DFT results

1. hexagonal YbAuBi (space group P6$_3$mc, hexagonal): r2SCAN with spin–orbit coupling (remark: The undoped crystal's own electrons and holes change the coefficient by 10 μV/K or more up to 10²¹ per cm³ at 300 K, up to 10²¹ at 600 K and up to 10²¹ at 900 K, and the second set's often at heavier doping and lower temperature too. Those values, of which some even have their sign reversed, hang on the overlap, and on giving electrons and holes the same relaxation time. r2SCAN can close a real gap) Seebeck coefficient at zero doping and T = 300 K -87 μV/K, Seebeck coefficient at zero doping and T = 600 K -105 μV/K, Seebeck coefficient at zero doping and T = 900 K -96 μV/K